orthorhombic BiO2ScSe [Cmcm, No. 63] | r2SCAN (remark: doubtful: it includes the strain energy of another functional's geometry) | ΔH_mix relative to Bi2O2Se (I4/mmm) and Sc2O2Se (I4/mmm) 41.25 meV/atom